Computed values

Formula  Space group  Case  Theory  Result  measured
Li₃TiV₂O₆  C2/m, monoclinic  -  DFT-r2SCAN  volumetric mass density 4.15 g/cc; E_compound − E_competing phases 20 meV atom⁻¹; atomisation energy per atom 5.66 eV atom⁻¹; D(EF) 0.11 per eV per atom  -
NaInTe₂  Ibam, orthorhombic  no spin  DFT-r2SCAN  volumetric mass density 5.08 g/cc; atomisation energy per atom 2.75 eV atom⁻¹  -
Sr₂Rh₂Si  C2/c, monoclinic  -  DFT-r2SCAN  volumetric mass density 6.00 g/cc; E_compound − E_competing phases 11 meV atom⁻¹; atomisation energy per atom 4.46 eV atom⁻¹; D(EF) 0.53 per eV per atom  -
LiGa(CO₃)₂  R-3, rhombohedral  -  r²SCAN+rVV10  volumetric mass density 3.70 g/cc; E_compound − E_competing phases -58 meV atom⁻¹; atomisation energy per atom 5.52 eV atom⁻¹  -
Y₄CoAl₁₂  Im-3m, cubic  no spin  DFT-r2SCAN  volumetric mass density 3.92 g/cc; atomisation energy per atom 4.27 eV atom⁻¹; D(EF) 0.241 per eV per atom  -
NaAuTe  F-43m, cubic  no spin  r²SCAN+rVV10  volumetric mass density 7.87 g/cc; atomisation energy per atom 3.01 eV atom⁻¹; D(EF) 0.008 per eV per atom  -
C15 ZrMo₂  -  -  DFT-r2SCAN  volumetric mass density 8.58 g/cc; E_compound − E_competing phases -106 meV atom⁻¹; atomisation energy per atom 5.78 eV atom⁻¹; D(EF) 0.50 per eV per atom  density = 8605 kg/m³, or 8.605 g/cm³ (C15 Laves, polycrystal, X-ray density)
n = 3 Ruddlesden-Popper Ca₄Ti₃O₁₀  -  -  r²SCAN+U  volumetric mass density 3.87 g/cc; E_compound − E_competing phases 6 meV atom⁻¹  -
NaNb₆Se₈  P-3, trigonal  -  DFT-r2SCAN  volumetric mass density 6.53 g/cc; E_compound − E_competing phases 11 meV atom⁻¹; atomisation energy per atom 5.03 eV atom⁻¹; D(EF) 0.16 per eV per atom  -
Li₂NiO₃  C2/m, monoclinic  -  r²SCAN+U+rVV10  volumetric mass density 4.28 g/cc; E_compound − E_competing phases -45 meV atom⁻¹  -
Ti5C3As2  R-3m  -  DFT-r2SCAN  volumetric mass density 5.60 g/cc; E_compound − E_competing phases 6 meV atom⁻¹; atomisation energy per atom 6.21 eV atom⁻¹; D(EF) 0.60 per eV per atom  -
Sc₂SCl₂  R-3m, rhombohedral  -  DFT-r2SCAN  volumetric mass density 2.99 g/cc; E_compound − E_competing phases -14 meV atom⁻¹; atomisation energy per atom 4.94 eV atom⁻¹; D(EF) 0.42 per eV per atom  -
ScTi3N4  Cmmm  -  DFT-r2SCAN  volumetric mass density 5.14 g/cc; E_compound − E_competing phases 11 meV atom⁻¹; atomisation energy per atom 6.65 eV atom⁻¹; D(EF) 0.38 per eV per atom  -
In2Ti2O7  C2/m  -  r²SCAN+rVV10  volumetric mass density 4.86 g/cc; E_compound − E_competing phases 56 meV atom⁻¹; atomisation energy per atom 5.85 eV atom⁻¹  -
Ta₃MoCo₂  Fmm2, orthorhombic  -  DFT-r2SCAN  volumetric mass density 14.02 g/cc; E_compound − E_competing phases 85 meV atom⁻¹; atomisation energy per atom 6.61 eV atom⁻¹; D(EF) 0.79 per eV per atom  -
Y3Pd2Si3  Cmcm  -  DFT-r2SCAN  volumetric mass density 5.96 g/cc; E_compound − E_competing phases 3 meV atom⁻¹; atomisation energy per atom 5.34 eV atom⁻¹; D(EF) 0.30 per eV per atom  -
CaH(BH₄)  Pmn2₁, orthorhombic  -  DFT-r2SCAN  volumetric mass density 1.53 g/cc; E_compound − E_competing phases 19 meV atom⁻¹; atomisation energy per atom 3.29 eV atom⁻¹  -
Ca₂V₃O₈  C2/m, monoclinic  -  r²SCAN+rVV10  volumetric mass density 3.89 g/cc; E_compound − E_competing phases 32 meV atom⁻¹; atomisation energy per atom 6.19 eV atom⁻¹  -
Ca₅Sn₂  Cccm, orthorhombic  -  DFT-r2SCAN  volumetric mass density 3.20 g/cc; E_compound − E_competing phases 50 meV atom⁻¹; atomisation energy per atom 3.02 eV atom⁻¹; D(EF) 0.17 per eV per atom  -
W2O5  Cmmm  -  DFT-r2SCAN  volumetric mass density 8.06 g/cc; E_compound − E_competing phases 68 meV atom⁻¹; atomisation energy per atom 6.49 eV atom⁻¹; D(EF) 0.16 per eV per atom  -
AgHg₂GaS₄  I-42m, tetragonal  -  DFT-r2SCAN  volumetric mass density 6.19 g/cc; E_compound − E_competing phases 18 meV atom⁻¹; atomisation energy per atom 2.73 eV atom⁻¹  -
Ti₆Ni₂N  C2/m, monoclinic  -  DFT-r2SCAN  volumetric mass density 5.51 g/cc; E_compound − E_competing phases 34 meV atom⁻¹; atomisation energy per atom 5.34 eV atom⁻¹; D(EF) 0.80 per eV per atom  -
SrCa₂P₂  Pnma, orthorhombic  -  r²SCAN+rVV10  volumetric mass density 2.88 g/cc; E_compound − E_competing phases 43 meV atom⁻¹; atomisation energy per atom 4.01 eV atom⁻¹  -
SrZn11  I41/amd  -  DFT-r2SCAN  volumetric mass density 7.02 g/cc; E_compound − E_competing phases 16 meV atom⁻¹; atomisation energy per atom 1.71 eV atom⁻¹; D(EF) 0.16 per eV per atom  -